r²SCAN gives LaAlSn (space group I41md) a product of resistivity and electron mean free path along the least favourable axis of 138 ×10⁻¹⁶ Ω m².
r²SCAN predicts that Sr3Ag3Au2 (space group Cmcm) has a product of resistivity and electron mean free path along the least favourable axis of 34.0 ×10⁻¹⁶ Ω m².